Computed values

## one additional Cl atom incorporated in an amorphous Al$_{60}$Ti$_{40}$ matrix, zero-point energy omitted, average of the model structures
PBEsol on rescaled r2SCAN geometries results
remark: not checked against measurements; the chain of hops may not join up in DFT; for H in metallic glasses such barriers are mostly above the measured ones; a learned potential made the glass
E$_{a}$,perm (per atom, vs. Cl$_{2}$ gas): 1.18 eV

## SrHfO$_{3}$ (perovskite, 8 f.u.) with Bi-for-Sr substitution (×2) and Sr vacancy (×1), lowest-energy ordering sampled, stress-free Pm structure, pseudocubic axes labeled so that a ≤ b ≤ c
PBEsol on r2SCAN+rVV10 geometries results
remark: not checked against measurements
mean Hf Born charge Z* parallel to a: 5.70 e
avg. Hf Born effective charge (BEC, bb component): 5.63 e
Born effective charge along c averaged over all Hf ions: 5.54 e
mean O Born charge Z* parallel to a: -2.85 e
avg. O Born effective charge (BEC, bb component): -2.70 e
Born effective charge along c averaged over all O ions: -2.75 e

## beta-gallium oxide (C2/m, no. 12), ($\mathrm{Be_{Ga}}$ + $\mathrm{Be_{Ga}}$) complex, charge -1, spin 1/2, on the Ga site with 4 O at a mean 1.84 Å and the Ga site with 4 O at a mean 1.84 Å, about Cs symmetry, nucleus: Ga with 6 O at 1.92 to 2.12 Å, 2.12 Å from the atom with the most spin
r2SCAN on HSE06 geometries results
remark: the sign means little, as η is near 1
C$_{Q}$(⁶⁹Ga): 15.4 MHz

## amorphous Ga-Zn mixed oxide with a molar Ga-to-Zn ratio of 5:1, O atom (bonded to 3 Ga and 1 Zn; to 2 Ga and 1 Zn without the defect; 3.58 Å from the defect) at interstitial H (charge -1; as a hydroxyl; nearest metals Ga at 2.5 Å, Zn at 2.5 Å, Ga at 2.6 Å, Ga at 2.7 Å and Ga at 2.9 Å)
r2SCAN meta-GGA results
remark: such values missed their lab check; a learned potential made the glass; metals trap two of the electrons
¹⁷O quadrupole coupling C_Q (eQV_zz/h): 2.74 MHz
electric field gradient asymmetry parameter: 0.71

## germanium, ($\mathrm{Al_{Ge}}$ + $\mathrm{In_{Ge}}$) complex, total magnetic moment 1 μB for q = -1 and 0 μB for q = -2
HISS results
remark: the pair isn't bound at some charges; such barriers missed their lab check, and real ones can be far lower
ΔE$_{b}$ for electron capture, q = -1 (classical, from potential energy curves along the configuration coordinate): 0.08 eV
Marcus barrier for conduction-band electron capture by the -1 charge state: 0.10 eV
nonradiative hole capture barrier in the Marcus approximation, charge state -2 before capture: 0.22 eV

## Si diffusion along the Σ11 (113)[1-10] symmetric tilt grain boundary in bcc Mo
r2SCAN meta-GGA results
remark: this method missed its lab check
Si–V pair migration energy along [1$\bar{1}$0] (Mo sites): 1.63 eV
Si–V pair migration energy along [33$\bar{2}$] (Mo sites): 2.59 eV
migration energy of the Si interstitial or interstitialcy along [1$\bar{1}$0]: 1.07 eV
migration energy of the Si interstitial or interstitialcy along [33$\bar{2}$]: 2.54 eV

## interstitial Rh atom in borosilicate glass with a B:Si ratio of 4:15, charge q = +1, average of all cells
PBEsol on r2SCAN geometries results
remark: not checked against measurements; the glass is a bond-switching model
migration energy barrier to a distance of 10 Å, referenced to the lowest site: 0.63 eV

## monoclinic ZrO$_{2}$($\bar{1}$11) hydroxylated to 4.5 bridged OH groups/nm², N atom (bonded to 2 C and Ti, and to Zr of the surface; N-C 1.47 Å, N-Ti 2.00 Å, N-surface Zr 2.44 Å) of intact adsorbed Ti(NMe2)4, surface coverage 0.75 nm⁻²
r2SCAN ΔSCF on r2SCAN+rVV10 geometries results
remark: its lab check passed, but had no case like this; a bond of the surface opens
N 1s BE (vs. E$_{vac}$ of the adsorbate-free surface, one-point calibration to experiment): 402.88 eV